- HfCuIn in P6_3mc, hexagonal: optB88-vdW lowest Γ-point phonon frequency excluding acoustic modes (imaginary reported as negative) 95.76 cm⁻¹
- Pb5GeTe6 in C2/m, monoclinic: PBEsol lowest Γ-point phonon frequency excluding acoustic modes (imaginary reported as negative) -29.82 cm⁻¹
- Sc2SnP in Cmcm, orthorhombic, lattice fixed to that of Sc2GaP: PET-OMat-S (machine-learned potential) lowest Γ-point phonon frequency excluding acoustic modes (imaginary reported as negative) 64.28 cm⁻¹
- Tl2SrPb2Se4 in C2/m, monoclinic: PBEsol lowest Γ-point phonon frequency excluding acoustic modes (imaginary reported as negative) 19.14 cm⁻¹
- CaAgInSe3 in Cm, monoclinic: MACE-MPA-0 (machine-learned potential) lowest Γ-point phonon frequency excluding acoustic modes (imaginary reported as negative) 23.19 cm⁻¹
- Ba2MgSe2Cl2 in I4/mmm, tetragonal: BLYP lowest Γ-point phonon frequency excluding acoustic modes (imaginary reported as negative) -67.94 cm⁻¹, mean clamped-ion dielectric constant 4.080, n∞ (orientational average) 2.020, optical birefringence (extraordinary minus ordinary) -0.134
- In2S3 in C2/m, monoclinic: r2SCAN lowest Γ-point phonon frequency excluding acoustic modes (imaginary reported as negative) 43.51 cm⁻¹
- TiSSe in P3m1, trigonal: r²SCAN+D3(BJ) lowest Γ-point phonon frequency excluding acoustic modes (imaginary reported as negative) 14.61 cm⁻¹
- half-Heusler HfPtGe: HSE06 lowest Γ-point phonon frequency excluding acoustic modes (imaginary reported as negative) 175.1 cm⁻¹
- chalcopyrite CuInS2: PBEsol lowest Γ-point phonon frequency excluding acoustic modes (imaginary reported as negative) 72.39 cm⁻¹, mean κ_lat (T = 300 K) 11.52 W/(m K), κL (⊥ c, 300 K) 11.45 W/(m K), κph ∥ c at 300 K 11.65 W/(m K), average κL at 300 K (isotopically pure) 11.58 W/(m K); vs expt.: thermal conductivity 0.037 W/(cm K) (chalcopyrite)
- La2Co4Ge3As in Amm2, orthorhombic, lattice fixed to that of La2Co4Sb3As: PBEsol lowest Γ-point phonon frequency excluding acoustic modes (imaginary reported as negative) 70.54 cm⁻¹
- CdZn3S3Se in R3m: HSE06 lowest Γ-point phonon frequency excluding acoustic modes (imaginary reported as negative) 43.76 cm⁻¹
- Mg3Y6Cu2Ni in Cmmm, +0.5% biaxial strain in the (010) plane: PBEsol lowest Γ-point phonon frequency excluding acoustic modes (imaginary reported as negative) 59.04 cm⁻¹
- In4GaN2Sb3 in R3m, rhombohedral: r2SCAN lowest Γ-point phonon frequency excluding acoustic modes (imaginary reported as negative) 22.80 cm⁻¹
- ScCuZnAl in F-43m, cubic: PET-OMAD-S (machine-learned potential) lowest Γ-point phonon frequency excluding acoustic modes (imaginary reported as negative) 127.1 cm⁻¹
- AlS in P6_3/mmc, hexagonal, under an applied pressure of 6 GPa: LDA lowest Γ-point phonon frequency excluding acoustic modes (imaginary reported as negative) 59.53 cm⁻¹
- Sr3Ga2O6 in I4/mmm, tetragonal: PBEsol lowest Γ-point phonon frequency excluding acoustic modes (imaginary reported as negative) 84.53 cm⁻¹, mean clamped-ion dielectric constant 4.208, n∞ (orientational average) 2.051, optical birefringence (extraordinary minus ordinary) -0.100
- Heusler MnIr2Ga: PET-OMat-S (machine-learned potential) lowest Γ-point phonon frequency excluding acoustic modes (imaginary reported as negative) 138.1 cm⁻¹
- Bi2AsN in P4/mmm: r2SCAN lowest Γ-point phonon frequency excluding acoustic modes (imaginary reported as negative) -280.9 cm⁻¹
- CoNi2Ga in P4/mmm, tetragonal: PET-OMat-S (machine-learned potential) lowest Γ-point phonon frequency excluding acoustic modes (imaginary reported as negative) 159.9 cm⁻¹
- Pd2AuIn4 in C2/m, monoclinic: r2SCAN (remark: doubtful: the k-mesh, or the interpolation on it, may be too coarse) lowest Γ-point phonon frequency excluding acoustic modes (imaginary reported as negative) 62.54 cm⁻¹
- Mg2HgPb in Fm-3m, cubic: PET-MAD-S 1.6 (machine-learned potential) lowest Γ-point phonon frequency excluding acoustic modes (imaginary reported as negative) 49.35 cm⁻¹
- Cd3Mg4S6Se in R3m, rhombohedral: PET-MAD-S 1.6 (machine-learned potential) lowest Γ-point phonon frequency excluding acoustic modes (imaginary reported as negative) 26.19 cm⁻¹
- Mg2ScPd2 in C2/m, +1.6% uniaxial strain along [001], other dimensions held: HSE06 lowest Γ-point phonon frequency excluding acoustic modes (imaginary reported as negative) 80.13 cm⁻¹
- Ar in Pm-3n, cubic, under an applied pressure of 3 GPa: r²SCAN+D3(BJ) (remark: doubtful: two programs disagree under rVV10) lowest Γ-point phonon frequency excluding acoustic modes (imaginary reported as negative) 46.17 cm⁻¹
- GeSi4 in I-4m2, tetragonal: HSE06 lowest Γ-point phonon frequency excluding acoustic modes (imaginary reported as negative) 89.34 cm⁻¹
- NbRu3 in P6_3/mmc, hexagonal: HSE06 lowest Γ-point phonon frequency excluding acoustic modes (imaginary reported as negative) -56.27 cm⁻¹
- 2H-SnS2 in P-3m1, trigonal, applied [0001]–[11-20] shear of +2.25%: LDA (remark: doubtful: it relaxed to a cell whose proportions differ from the given one's by over 8%) lowest Γ-point phonon frequency excluding acoustic modes (imaginary reported as negative) 204.2 cm⁻¹
- SrGa4O7 in C2/c, +1.6% uniaxial strain along [001]: MACE-MPA-0+D3(BJ) (machine-learned potential) lowest Γ-point phonon frequency excluding acoustic modes (imaginary reported as negative) 69.10 cm⁻¹
- BeHgZn2S4 in R3m, rhombohedral, under uniaxial strain of +1.5% in the [1-100] direction: r2SCAN lowest Γ-point phonon frequency excluding acoustic modes (imaginary reported as negative) 28.46 cm⁻¹, mean clamped-ion dielectric constant 6.000, n∞ (orientational average) 2.450
- MoP2 in C2/m, monoclinic, +3% biaxial strain in (001), no Poisson relaxation: PBEsol lowest Γ-point phonon frequency excluding acoustic modes (imaginary reported as negative) 171.1 cm⁻¹
- CdHgZn2Se4 in Cm, -1% uniaxial strain along [100]: HSE06 lowest Γ-point phonon frequency excluding acoustic modes (imaginary reported as negative) 28.58 cm⁻¹